According to SevenNet-0 (machine-learned potential), Cd₂BiSbGa₂S₈ (C2) (remark: doubtful: the cell and its end members may not have kept one structure) has an enthalpy of mixing ΔH_mix from the I4̄ end members CdBiGaS₄ and CdSbGaS₄ of -0.850 meV atom⁻¹.